Simulation summary

Task: estimate the PBE+D3(BJ) result for In<sub>3</sub>GaSe<sub>3</sub>S [No. 156] (+2.4% strain along [11-20], no Poisson relaxation) (remark: doubtful: the gap is so narrow that the bands may be inverted).
Answer: directionally averaged hole effective mass (harmonic mean) 0.095 m0

Task: estimate the DFT-PBEsol result for TaNb<sub>3</sub>C<sub>4</sub> [No. 25].
Answer: atomic volume 11.3 Å³/atom

Task: estimate the PBE0@PBE result for a free-standing 2D crystal of hafnium diselenide (HfSe<sub>2</sub>).
Answer: calculated minimum direct band gap 3.046 eV

Q: What does DFT-PBEsol give for zirconium titanate (ZrTiO<sub>4</sub>) [No. 65] (+1% biaxial strain in (001), no Poisson relaxation)?
A: The directionally averaged hole effective mass (harmonic mean) is 2.148 m0, the energy difference ΔE with respect to the unstrained lattice is 2.845 meV per atom and the average in-plane stress (tensile positive) is 4.372 GPa.

Task: estimate the MACE-MPA-0 (machine-learned potential) result for MoRuN<sub>2</sub> [No. 15].
Answer: Hill shear modulus 125.0 GPa, Young's modulus (Voigt–Reuss–Hill average) 333.2 GPa, highest Gamma-point phonon wavenumber of the calculated cell 476.7 1/cm, Poisson's ratio (Hill) 0.333, longitudinal wave velocity of the polycrystalline aggregate 7.192 km/s and speed of sound (shear waves, polycrystal) 3.599 km/s

Task: estimate the MACE-MPA-0 (machine-learned potential) result for Ba<sub>2</sub>ZrSnO<sub>6</sub> [No. 225].
Answer: atomic volume 15.0 Å³/atom

Task: estimate the vdW-DF-cx result for Pd<sub>3</sub>Hg [No. 221].
Answer: atomic volume 15.7 Å³/atom

Task: estimate the DFT-PBEsol result for pyrochlore cadmium pyrotantalate ([110] axis strained uniaxially by +1%).
Answer: theoretical density 8.229 g cm⁻³, mean NN distance 2.046 angstrom, shortest Cd–neighbor distance in the first coordination shell 2.247 angstrom, longest center-to-vertex distance in the Cd coordination polyhedron 2.261 angstrom and ⟨ε<sub>⊥</sub>⟩ -0.272 %

Q: What does revTPSS give for Al4C2Ge [R3m] (at 8 GPa)?
A: The calculated E<sub>g</sub> is 0.00 eV.

Experiment gives TiO2 (anatase, I41/amd) a smallest direct gap of 3.5 eV.
Q: What does PBE0 give for titanium dioxide-II?
A: The calculated minimum direct band gap is 5.031 eV.

Task: estimate the PET-OMat-S (machine-learned potential) result for Li<sub>8</sub>CrO<sub>6</sub> [No. 148].
Answer: atomic volume 8.3 Å³/atom

Task: estimate the rVV10 result for Hf<sub>3</sub>Zr<sub>2</sub>S<sub>3</sub>Se<sub>7</sub> [No. 156] ((0001) in-plane biaxial strain of -1.5%).
Answer: atomic volume 24.4 Å³/atom

Task: estimate the MACE-MPA-0 (machine-learned potential) result for HfSn<sub>3</sub>O<sub>8</sub> [No. 115].
Answer: formation enthalpy -2.16 eV per atom

Q: What does DFT-PBE give for Co<sub>5</sub>Pt<sub>2</sub>Cu [No. 156] ((0001) in-plane biaxial strain of +0.5%)?
A: The magnetic moment per atom is 1.12 μ_B/atom.

Q: What does DFT-PBE give for GaAlP2 [P-4m2]?
A: The atomic volume is 20.9 Å³/atom.

Q: What does DFT-PBEsol give for epsilon-Ag<sub>3</sub>Sn ((001) in-plane biaxial strain of +1.2%)?
A: The longest center-to-vertex distance in the Sn coordination polyhedron is 2.995 angstrom and the lattice strain perpendicular to the (001) planes is -1.372 %.

Task: estimate the DFT-PBEsol result for In<sub>2</sub>GaSbAs<sub>2</sub> [No. 44].
Answer: formation enthalpy -0.18 eV per atom

Q: What does DFT-PBE give for silver chromium diselenide (AgCrSe<sub>2</sub>) [No. 160]?
A: The lowest ω<sub>opt</sub>(Γ) (< 0 if imaginary) is 40.90 1/cm.

Task: estimate the DFT-PBEsol result for CaMgTe<sub>2</sub> [No. 156].
Answer: atomic volume 38.1 Å³/atom

Task: estimate the DFT-PBEsol result for InAlP<sub>2</sub> [No. 115] ([001] axis strained uniaxially by -2%).
Answer: unit-cell edge length a 4.036 angstrom, unit cell dimension c 5.551 angstrom, theoretical density 3.741 g cm⁻³, mean NN distance 2.416 angstrom, shortest P–neighbor distance in the first coordination shell 2.381 angstrom and longest center-to-vertex distance in the P coordination polyhedron 2.522 angstrom

Q: What does DFT-PBE give for CaC2-type barium peroxide ([110] axis strained uniaxially by +3%)?
A: The CBM effective mass is 0.60 m0.

Task: estimate the WC result for LaCu<sub>2</sub> [No. 191] (pressure: 2 GPa).
Answer: density of electronic states g(E) within roughly 0.2 eV on either side of the Fermi level 0.609 states/eV per atom and avg. Fermi velocity v<sub>F</sub> 5.325 10⁵ m/s

Task: estimate the DFT-PBE result for face-centered cubic hafnium.
Answer: density of electronic states g(E) within roughly 0.2 eV on either side of the Fermi level 1.522 states/eV per atom and avg. Fermi velocity v<sub>F</sub> 4.346 10⁵ m/s

Q: What does EAM (force field) give for Fe4Co3Pt [P4/mmm] (+1% biaxial strain in the (100) plane)?
A: The atomic volume is 11.5 Å³/atom.